Computed values

Task: estimate the r2SCAN on r2SCAN+rVV10 geometries result for a free-standing (111) slab of polar orthorhombic (Pca21) Hf$_{0.5}$Zr$_{0.5}$O$_2$ with 6 cation layers (polar axis c, Hf and Zr in alternate planes, with 1 × (OH⁻ added on the positive face and H⁺ added on the negative face), doped with 1 Ge for Hf per 45 Å² cell, dopants in the middle layers) (remark: not checked against measurements; sensitive to the arrangement of H; its sign can depend on which middle layer the dopants took).
Answer: change on doping in the vacuum-level step (polarization's positive face minus polarization's negative face) 0.27 eV

Task: estimate the LDA on r2SCAN+rVV10 geometries result for a free-standing (001) slab of polar orthorhombic (Pca21) ZrO$_2$ with 6 cation layers (polar axis c, 1×2 cell, 2 OH⁻ on the positive face and 2 H⁺ on the negative face, co-doped with 1 La for Zr and 1 F for O per 53 Å² cell, dopants in the outermost cation layer at the negative face) (remark: not checked against measurements; sensitive to the arrangement of H).
Answer: change on doping in the vacuum-level step (polarization's positive face minus polarization's negative face) -0.14 eV